Calculated properties

compound	space group	theory	result	experimental value
BaCa4Mg5	P4/mmm	r²SCAN	unscreened Drude ħω_p 4.31 eV; unscreened plasma energy (minimum over polarisation directions) 3.65 eV; first (lowest) plasmon energy 9.27 eV; Q_LSP (−ε′/ε″) at 633 nm 0.55; absorptance averaged over the solar spectrum in the opaque limit 32 %; visible transmittance T_vis at a film thickness of 10 nm 40 %	-
SnBiAsS	Pmm2	r2SCAN+rVV10	unscreened Drude ħω_p 1.93 eV; unscreened plasma energy (minimum over polarisation directions) 0.94 eV; first (lowest) plasmon energy 16.44 eV; absorptance averaged over the solar spectrum in the opaque limit 37 %; visible transmittance T_vis at a film thickness of 10 nm 11 %; hyperbolic spectral bandwidth Δ(ħω) 0.00 eV	-
Mg2Pt5Si	Pbam	r²SCAN	unscreened Drude ħω_p 2.98 eV; unscreened plasma energy (minimum over polarisation directions) 2.65 eV; first (lowest) plasmon energy 19.56 eV; Q_LSP (−ε′/ε″) at 633 nm 0.33; absorptance averaged over the solar spectrum in the opaque limit 37 %; visible transmittance T_vis at a film thickness of 10 nm 17 %	-
Sr2Pd7Al12	P-6	r²SCAN	unscreened Drude ħω_p 3.60 eV; unscreened plasma energy (minimum over polarisation directions) 2.51 eV; first (lowest) plasmon energy 15.07 eV; Q_LSP (−ε′/ε″) at 633 nm 0.19; absorptance averaged over the solar spectrum in the opaque limit 39 %; visible transmittance T_vis at a film thickness of 10 nm 29 %	-
sodium	P6_3/mmc	r²SCAN	unscreened Drude ħω_p 6.10 eV; first (lowest) plasmon energy 5.98 eV; Q_LSP (−ε′/ε″) at 633 nm 15; absorptance averaged over the solar spectrum in the opaque limit 4 %; visible transmittance T_vis at a film thickness of 10 nm 81 %; hyperbolic spectral bandwidth Δ(ħω) 0.00 eV	Na (Im-3m): plasma energy = 5.91 eV (from optical plasma edge, core polarisation neglected)
Sc6Al2ON	Fm-3m	r²SCAN	unscreened Drude ħω_p 3.29 eV; first (lowest) plasmon energy 0.73 eV; width of the transparent region above the plasmon frequency 0.07 eV; absorptance averaged over the solar spectrum in the opaque limit 51 %; visible transmittance T_vis at a film thickness of 10 nm 18 %; mean imaginary dielectric constant ε₂ due to interband transitions at wavelengths of 800 to 2500 nm 7.3	-
Sc2Pt2Al3Ge	Cm	r²SCAN	unscreened Drude ħω_p 3.49 eV; unscreened plasma energy (minimum over polarisation directions) 2.37 eV; first (lowest) plasmon energy 16.66 eV; absorptance averaged over the solar spectrum in the opaque limit 46 %; visible transmittance T_vis at a film thickness of 10 nm 23 %; hyperbolic spectral bandwidth Δ(ħω) 0.00 eV	-
CaCuAs2	Cmcm	r²SCAN	unscreened Drude ħω_p 5.93 eV; unscreened plasma energy (minimum over polarisation directions) 1.58 eV; first (lowest) plasmon energy 15.03 eV; absorptance averaged over the solar spectrum in the opaque limit 44 %; visible transmittance T_vis at a film thickness of 10 nm 46 %; hyperbolic spectral bandwidth Δ(ħω) 1.28 eV	-
YPt4Ga6	P-6m2	r²SCAN	unscreened Drude ħω_p 5.09 eV; unscreened plasma energy (minimum over polarisation directions) 4.52 eV; first (lowest) plasmon energy 15.16 eV; Q_LSP (−ε′/ε″) at 633 nm 0.57; absorptance averaged over the solar spectrum in the opaque limit 34 %; visible transmittance T_vis at a film thickness of 10 nm 28 %	-
LaRh2Pd3	Cmmm	r²SCAN	unscreened Drude ħω_p 4.84 eV; unscreened plasma energy (minimum over polarisation directions) 3.99 eV; first (lowest) plasmon energy 9.02 eV; Q_LSP (−ε′/ε″) at 633 nm 0.34; absorptance averaged over the solar spectrum in the opaque limit 34 %; visible transmittance T_vis at a film thickness of 10 nm 21 %	-
LuCuAs2	P4/nmm	r²SCAN	unscreened Drude ħω_p 5.41 eV; unscreened plasma energy (minimum over polarisation directions) 1.39 eV; first (lowest) plasmon energy 17.52 eV; absorptance averaged over the solar spectrum in the opaque limit 45 %; visible transmittance T_vis at a film thickness of 10 nm 36 %; hyperbolic spectral bandwidth Δ(ħω) 0.90 eV	-
Sr2Pt4ZnIn3	P-4m2	r²SCAN	unscreened Drude ħω_p 4.69 eV; unscreened plasma energy (minimum over polarisation directions) 3.34 eV; first (lowest) plasmon energy 10.82 eV; Q_LSP (−ε′/ε″) at 633 nm 0.77; absorptance averaged over the solar spectrum in the opaque limit 34 %; visible transmittance T_vis at a film thickness of 10 nm 37 %	-
Y4BiAs3	P63/mmc	r2SCAN+rVV10	unscreened Drude ħω_p 2.41 eV; unscreened plasma energy (minimum over polarisation directions) 0.51 eV; first (lowest) plasmon energy 15.99 eV; absorptance averaged over the solar spectrum in the opaque limit 61 %; visible transmittance T_vis at a film thickness of 10 nm 39 %; hyperbolic spectral bandwidth Δ(ħω) 0.07 eV	-
Pd5PtAg4	P4/mmm	r²SCAN	unscreened Drude ħω_p 5.98 eV; unscreened plasma energy (minimum over polarisation directions) 5.00 eV; first (lowest) plasmon energy 22.65 eV; Q_LSP (−ε′/ε″) at 633 nm 0.61; absorptance averaged over the solar spectrum in the opaque limit 32 %; visible transmittance T_vis at a film thickness of 10 nm 29 %	-
ScCoPdSn	F-43m	r²SCAN	unscreened Drude ħω_p 3.05 eV; first (lowest) plasmon energy 13.70 eV; absorptance averaged over the solar spectrum in the opaque limit 49 %; visible transmittance T_vis at a film thickness of 10 nm 26 %; mean imaginary dielectric constant ε₂ due to interband transitions at wavelengths of 800 to 2500 nm 28	-
YSc2ZnO	P4/mmm	r²SCAN	unscreened Drude ħω_p 3.00 eV; first (lowest) plasmon energy 9.16 eV; absorptance averaged over the solar spectrum in the opaque limit 49 %; visible transmittance T_vis at a film thickness of 10 nm 24 %; hyperbolic spectral bandwidth Δ(ħω) 0.00 eV; mean imaginary dielectric constant ε₂ due to interband transitions at wavelengths of 800 to 2500 nm 17	-
MgAuZn4	Cmcm	r²SCAN	unscreened Drude ħω_p 7.06 eV; unscreened plasma energy (minimum over polarisation directions) 6.52 eV; first (lowest) plasmon energy 11.75 eV; Q_LSP (−ε′/ε″) at 633 nm 1.1; absorptance averaged over the solar spectrum in the opaque limit 18 %; visible transmittance T_vis at a film thickness of 10 nm 17 %	-
La2PdGe2	C2/m	r²SCAN	unscreened Drude ħω_p 1.66 eV; unscreened plasma energy (minimum over polarisation directions) 1.10 eV; first (lowest) plasmon energy 13.36 eV; absorptance averaged over the solar spectrum in the opaque limit 53 %; visible transmittance T_vis at a film thickness of 10 nm 29 %; hyperbolic spectral bandwidth Δ(ħω) 0.00 eV	-
EuGe2-type calcium disilicide	-	r²SCAN	unscreened Drude ħω_p 2.99 eV; unscreened plasma energy (minimum over polarisation directions) 2.41 eV; first (lowest) plasmon energy 0.74 eV; onset of interband transitions 0.80 eV; width of the transparent region above the plasmon frequency 0.07 eV; absorptance averaged over the solar spectrum in the opaque limit 59 %	-
CsCl-type MnZn	-	r²SCAN	unscreened Drude ħω_p 4.20 eV; first (lowest) plasmon energy 14.04 eV; Q_LSP (−ε′/ε″) at 633 nm 0.31; absorptance averaged over the solar spectrum in the opaque limit 49 %; visible transmittance T_vis at a film thickness of 10 nm 42 %; mean imaginary dielectric constant ε₂ due to interband transitions at wavelengths of 800 to 2500 nm 17	-
PdTeI	P4_2/mmc	r2SCAN+rVV10	unscreened Drude ħω_p 4.01 eV; unscreened plasma energy (minimum over polarisation directions) 1.26 eV; first (lowest) plasmon energy 3.64 eV; width of the transparent region above the plasmon frequency 0.00 eV; absorptance averaged over the solar spectrum in the opaque limit 46 %; visible transmittance T_vis at a film thickness of 10 nm 31 %	-
TiRu3Ga2	P4/mmm	r²SCAN	unscreened Drude ħω_p 5.68 eV; unscreened plasma energy (minimum over polarisation directions) 5.07 eV; first (lowest) plasmon energy 19.41 eV; absorptance averaged over the solar spectrum in the opaque limit 46 %; visible transmittance T_vis at a film thickness of 10 nm 22 %; hyperbolic spectral bandwidth Δ(ħω) 0.00 eV	-
Pd5Pt2Ga3	C2/m	r²SCAN	unscreened Drude ħω_p 3.76 eV; unscreened plasma energy (minimum over polarisation directions) 2.77 eV; Q_LSP (−ε′/ε″) at 633 nm 0.27; absorptance averaged over the solar spectrum in the opaque limit 37 %; visible transmittance T_vis at a film thickness of 10 nm 22 %; hyperbolic spectral bandwidth Δ(ħω) 0.00 eV	-
YMg5In6	Immm	r²SCAN	unscreened Drude ħω_p 6.04 eV; unscreened plasma energy (minimum over polarisation directions) 5.74 eV; first (lowest) plasmon energy 11.78 eV; Q_LSP (−ε′/ε″) at 633 nm 0.79; absorptance averaged over the solar spectrum in the opaque limit 23 %; visible transmittance T_vis at a film thickness of 10 nm 17 %	-